A Zn atom (bonded to 4 O at 1.91 to 2.11 Å) in low-density amorphous InGaZnO4 (4.75 g/cm³) (no defects, quench #7) was studied in LAK on r2SCAN geometries (remark: such values missed their lab check; a learned potential made the glass), where its ⁶⁷Zn quadrupolar coupling constant C_Q equals 21.5 MHz.

Within LAK on r2SCAN geometries, a Zn atom (bonded to 5 O; 2.63 Å from the defect) at interstitial H (charge -1; as H on metal; nearest metals Zn at 1.6 Å, Zn at 1.8 Å, In at 2.2 Å, Zn at 2.6 Å and Zn at 3.4 Å) in a-In-Zn-O (cation ratio In:Zn = 1:3) (remark: such values missed their lab check; a learned potential made the glass; usually not the lowest form at this charge; includes a lasting rearrangement of the glass) is found to have a ⁶⁷Zn quadrupolar coupling constant C_Q of 19.4 MHz.